Computed values

According to RPBE//rev-vdW-DF2, atomic N on (CH3)3CN-precovered Mo(110) (2.9 (CH3)3CN/nm²) (1.75 nm² surface supercell) (remark: the same calculation in rev-vdW-DF2 missed its lab check on clean surfaces; the clean surface's cell may differ in width) has an adsorption energy difference from the bare surface (positive if weaker) of 0.04 eV.
According to r²SCAN+rVV10//rev-vdW-DF2, CH3CH2O adsorbed on Ru(0001) precovered with 1.3 dmpd per nm² (1.59 nm² cell, dmpd: 2,4-dimethylpentadienyl) (remark: the same calculation in rev-vdW-DF2 missed its lab check on clean surfaces; the clean surface's cell may differ in width) has an adsorption energy difference from the bare surface (positive if weaker) of 0.19 eV.
At the optB88-vdW//rev-vdW-DF2 level, Ti(N(CH3)2)2Cl2 adsorbed on Si-terminated C54-TiSi2(111) precovered with 8.8 Si per nm² (1.82 nm² surface supercell) (remark: the same calculation in rev-vdW-DF2 missed its lab check on clean surfaces; the search may have missed a lower arrangement of the layer; the clean surface's cell may differ in width; it binds differently on the clean surface) shows an adsorption energy difference from the bare surface (positive if weaker) of 0.80 eV.